Computed values

When Li on C's site in C (Fd-3m) (net spin 2 μB at charge +1 and 3 μB at charge 0) is calculated with DD-r2SCAN (remark: the spin is unsure; such barriers missed their lab check, and real ones can be far lower), the Marcus barrier height for hole trapping at the defect with charge 0 is 0.77 eV. We ran HSE06 on a complex of substitutional germanium on the silicon site and substitutional magnesium on the silicon site in 4H-silicon carbide (Si(h) and Si(k) sites, total magnetization 2 μ_B (q = 0) and 1 μ_B (q = -1)) (remark: the pair isn't bound at some charges; the carrier changes its orbital on the way; such barriers missed their lab check, and real ones can be far lower) and found that its Marcus barrier height for hole trapping at the defect with charge -1 is 0.12 eV. We ran DD-r2SCAN on substitutional cadmium on the tin site in rutile tin dioxide (total magnetization (μB): 2 for q = 0, 1 for q = -1) (remark: such barriers missed their lab check, and real ones can be far lower) and found that its Marcus barrier for conduction-band electron capture by the 0 charge state is 1.57 eV, its classical barrier for hole capture at charge state -1 (configuration-coordinate diagram) is 0.27 eV and its Marcus barrier height for hole trapping at the defect with charge -1 is 0.23 eV. When a complex of substitutional carbon on the nitrogen site and a nitrogen vacancy in β-silicon nitride (P63/m) (at N sites with 3 Si neighbors (average 1.73 Å) and 3 Si neighbors (average 1.74 Å), spin moment 0 μB in the +2 charge state and 1 μB in the +1 charge state, with the +1 charge state in a metastable structure) is calculated with HISS (remark: one charge is never the lowest (negative U); such barriers missed their lab check, and real ones can be far lower), the Marcus barrier for conduction-band electron capture by the +2 charge state is 0.88 eV, the classical barrier for hole capture at charge state +1 (configuration-coordinate diagram) is 0.01 eV and the Marcus barrier height for hole trapping at the defect with charge +1 is 0.00 eV.